At the r²SCAN on r²SCAN+rVV10 geometries level, a surface Hf atom (bonded to 5 O, and to F of the adsorbate; 1.3 Å below the adsorbate-free surface's top heavy atom) beside reacted F2 (split into 2 × F (on Hf)) on a-HfO2 (6.7 OH/nm²) (adsorbed at an areal density of 0.84/nm²) (remark: one small patch, and a learned potential made the glass; other products may be lower) shows a ground-state Bader charge of Hf of 2.72 e and a final-state partial charge on Hf from Bader analysis, including the charge of the core hole of 2.90 e. According to r2SCAN meta-GGA, the v_O–v_Hf complex in monoclinic HfZrO4 (hafnium zirconate) (Pc) (polar orthorhombic phase, Hf and Zr in alternate (001) planes, charge -2, on the O site with 2 Hf at 2.04 to 2.13 Å and 1 Zr at 2.17 Å, atom: Hf with 6 O at 2.00 to 2.23 Å, 2.3 Å from the defect) has a ground-state Bader charge of Hf of 2.60 e and a Hf Bader charge variation ΔQ with respect to the perfect lattice of -0.06 e. According to r²SCAN on r²SCAN+rVV10 geometries, a Hf atom (in Cl2Hf; bonded to 2 Cl, and to 3 N of the surface) of reacted HfCl4 (split into Cl2Hf (on N and Si) and 2 × Cl (on Si)) on clean (10-10) surface of β-Si3N4 (adsorbed at an areal density of 0.76/nm²) (remark: other products may be lower; less sure, as electrons probably drifted into a level that the hole pulls down) has a final-state partial charge on Hf from Bader analysis, including the charge of the core hole of 2.30 e and an adsorbate's uptake of Bader electrons in response to core ionisation (overstates the charge transfer) of 0.69. According to r²SCAN on r²SCAN+rVV10 geometries, a Hf atom (in C6H20GeHfN3O3; bonded to 3 N and O, and to O of the surface) of the adsorbed product of the step Ge-O-H* + Hf(NMe2)4 → Ge-O-Hf(NMe2)3* + HNMe2 (earlier: GeCl4 binds at O-H and loses Cl as HCl, then H2O replaces the grafted group's Cl with OH, releasing HCl (three times)) on hydroxylated α-cristobalite SiO2(101) (single silanols, 4.9 OH/nm²) (adsorbed at an areal density of 0.61/nm²) (remark: the product may have lower forms) has a ground-state Bader charge of Hf of 2.42 e, a final-state partial charge on Hf from Bader analysis, including the charge of the core hole of 2.45 e and an adsorbate's uptake of Bader electrons in response to core ionisation (overstates the charge transfer) of 0.11.